First-principles data

Compound & System & Method & Remark & Result \\
\hline
bond scission in CH$_{3}$OH* to give CH$_{3}$* and OH* on Rh(211) with a pre-existing CH$_{2}$CHCH$_{2}$ adlayer of density 2.8 nm⁻² & 1.07 nm² surface supercell & r2SCAN+rVV10//rev-vdW-DF2 & the same calculation in rev-vdW-DF2 missed its lab check on clean surfaces' barriers; the slab's lower magnetic state isn't used & activation barrier from the adsorbed reactant 1.85 eV; reverse activation barrier from the separately adsorbed products 2.35 eV; energy of the transition state relative to the gas-phase reactant 1.06 eV; energy of the transition state less that on the clean surface, both relative to the gas 0.60 eV \\
the reaction IrF* → Ir* + F* on Ir(111) precovered with 23.3 B per nm² & 1.03 nm² cell & RPBE//rev-vdW-DF2 & the surface itself rearranges; the search may have missed a lower arrangement of the layer & activation barrier from the adsorbed reactant 1.24 eV; reverse activation barrier from the separately adsorbed products 2.01 eV; energy of the transition state less that on the clean surface, both relative to the gas -1.62 eV \\
Ru(CH3CH(CH2)CH3)Cl3* → RuCl3* + CH3CH(CH2)CH3* on the Al/Ru-terminated RuAl(110) surface & - & optB88-vdW//rev-vdW-DF2 & the same calculation in rev-vdW-DF2 missed its lab check & activation barrier from the adsorbed reactant 0.70 eV \\
reaction Mo(CH2CHCH2)Cp(CO)2* → MoCp(CO)2* + CH2CHCH2* on Mo(110) precovered with 11.4 O per nm² & 1.75 nm² surface supercell & rev-vdW-DF2 & this method missed its lab check on clean surfaces' barriers; the layer rearranges into a higher form than its reference, and a lower one may exist; the layer has a lower arrangement that the search missed & activation barrier from the adsorbed reactant 0.31 eV \\